[DFT-r2SCAN] regular network O atom close to the interface of amorphous SiO2 on amorphous InGaZnO4, 3.0 Å into the amorphous SiO2 from interface 2, total charge +1, reaction: O-H → H on another O, sought towards the channel's middle (remark: one path at one site in one model; only H's modes are counted; not checked against measurements): ΔZPE of the forward barrier for H = -0.140 eV, zero-point energy correction to the forward activation energy, with deuterium = -0.099 eV, zero-point correction to the reverse barrier with hydrogen = -0.147 eV, zero-point contribution to the barrier of the back reaction with deuterium = -0.104 eV, ZPE correction to the reaction energy (H) = 0.007 eV, ΔE_ZPE (reaction, D) = 0.005 eV
[DFT-r2SCAN] a regular O atom near the interface of amorphous HfO2 on amorphous InGaZnO4, 0.7 Å into the amorphous InGaZnO4 from interface 1, total charge +1, reaction: O-H → H on another O, sought towards the channel's middle (remark: one path at one site in one model; only H's modes are counted; not checked against measurements): ΔZPE of the forward barrier for H = -0.119 eV, zero-point energy correction to the forward activation energy, with deuterium = -0.084 eV, zero-point correction to the reverse barrier with hydrogen = -0.143 eV, zero-point contribution to the barrier of the back reaction with deuterium = -0.101 eV, ZPE correction to the reaction energy (H) = 0.024 eV, ΔE_ZPE (reaction, D) = 0.017 eV